At the r2SCAN on HSE06 geometries level, Hg on Ge's site in diamond-cubic Ge (Fd-3m) (at the measured lattice, charge -1, spin 1/2, about Cs symmetry, nucleus: Ge with 3 Ge at 2.42 to 2.45 Å and 1 Hg at 2.51 Å, 4.1 Å from the atom with the most spin, mean of 2 alike) (remark: probably depends on the cell's size; sensitive to the k-mesh; the isotropic part lacks core polarization) shows a ⁷³Ge isotropic HF parameter a of -5.47 MHz and a ⁷³Ge dipolar hyperfine constant T (A∥ = a$_{iso}$ + 2T) of -2.24 MHz. At the PBEsol on HSE06 geometries level, the point defect Au$_{\mathrm{Si}}$ in zinc blende Si$_{0.5}$Ge$_{0.5}$ (an ordered alloy, charge 0, spin 1/2, about Cs symmetry, nucleus: Ge with 3 Si at 2.35 to 2.39 Å and 1 Au at 2.43 Å, 4.06 Å from the atom with the most spin) (remark: not the lowest state that a search found; the ground state is unsure; sensitive to the k-mesh; rough, as it's sensitive to the k-mesh; the isotropic part lacks core polarization) shows a ⁷³Ge isotropic HF parameter a of 1.11 MHz and a ⁷³Ge dipolar hyperfine constant T (A∥ = a$_{iso}$ + 2T) of -0.36 MHz.